compound	space group	method	computed minimum vertical gap between the valence and conduction bands [eV]	computed energy gap including spin-orbit interaction [eV]
In3OCl7	P3m1	HSE06	4.21	4.20